| compound | system | functional | remark | result |
|---|---|---|---|---|
| N2H4* → NH2NH* + H* on Ru(0001) already carrying 5.9 × 10¹⁴ Cl adatoms/cm² | 1.02 nm² cell | rev-vdW-DF2 | - | breaking N-H bond distance at the TS 1.52 angstrom; rigid-slab imaginary frequency at the first-order saddle point, given as a positive number 1205 cm-1; net QTAIM charge on the adsorbate in the transition state -0.11 e; ΔE_ZPE‡ for the forward reaction -0.26 eV |
| NH3* + O* → NH2* + OH* on Ir(111) (9.7 O/nm² precoverage) | 1.03 nm² cell | rev-vdW-DF2 | the layer rearranges into a higher form than its reference, and a lower one may exist; the search may have missed a lower arrangement of the layer | breaking N-H bond distance at the TS 1.36 angstrom; TS H···O distance (bond formation) 1.15 angstrom; rigid-slab imaginary frequency at the first-order saddle point, given as a positive number 773 cm-1; net QTAIM charge on the adsorbate in the transition state -0.51 e; ΔE_ZPE‡ for the forward reaction -0.17 eV |
| hydrogen loss from adsorbed N2H4 (N2H4* → NH2NH* + H*) on the Rh(211) slab carrying 1.7 preadsorbed C5H4Me groups per nm² | 1.78 nm² cell | rev-vdW-DF2 | the layer has a lower arrangement that the search missed | breaking N-H bond distance at the TS 1.58 angstrom; rigid-slab imaginary frequency at the first-order saddle point, given as a positive number 920 cm-1; net QTAIM charge on the adsorbate in the transition state -0.06 e; ΔE_ZPE‡ for the forward reaction -0.25 eV |
| the reaction NH3* + O* → NH2* + OH* on Pt(111) | - | rev-vdW-DF2 | the saddle is mainly another motion than the bond's breaking | breaking N-H bond distance at the TS 2.71 angstrom; TS H···O distance (bond formation) 0.98 angstrom; rigid-slab imaginary frequency at the first-order saddle point, given as a positive number 340 cm-1; net QTAIM charge on the adsorbate in the transition state -0.54 e; ΔE_ZPE‡ for the forward reaction -0.12 eV |
| dissociation of adsorbed NH2 into NH* and H* on Al-terminated ZrAl3(110) (D0₂₃ structure) | - | rev-vdW-DF2 | - | breaking N-H bond distance at the TS 1.45 angstrom; rigid-slab imaginary frequency at the first-order saddle point, given as a positive number 1276 cm-1; net QTAIM charge on the adsorbate in the transition state -1.44 e; ΔE_ZPE‡ for the forward reaction -0.20 eV |
| CH3NH2* → CH3NH* + H* on the Al-terminated NiAl(100) surface | - | rev-vdW-DF2 | - | breaking N-H bond distance at the TS 1.52 angstrom; rigid-slab imaginary frequency at the first-order saddle point, given as a positive number 1216 cm-1; net QTAIM charge on the adsorbate in the transition state -0.91 e; ΔE_ZPE‡ for the forward reaction -0.24 eV |
| reaction Ta(N(CH3)2)5(NH3)* → Ta(HN(CH3)2)(N(CH3)2)4(NH2)* on N-terminated ε-TaN(10-11) | - | rev-vdW-DF2 | further bonds break past the saddle | breaking N-H bond distance at the TS 1.23 angstrom; TS N···H distance (bond formation) 1.38 angstrom; rigid-slab imaginary frequency at the first-order saddle point, given as a positive number 975 cm-1; net QTAIM charge on the adsorbate in the transition state -0.27 e; ΔE_ZPE‡ for the forward reaction -0.04 eV |